Simulation summary

## K2Sn2Se3(100) surface (space group I2_13, no. 199)
r2SCAN results
remark: perhaps lowered by a distortion
γ_surf: 0.3 J m⁻²

## Sr2IrIn2As3(20-21) surface (space group P-6m2, no. 187)
r2SCAN results
γ_surf: 0.8 J m⁻²